Simulation summary

AuSn$_{8}$Sb in C222, orthorhombic
functional: rSCAN
remark: doubtful: it includes the strain energy of another functional's geometry
heat of formation: 0.12 eV atom⁻¹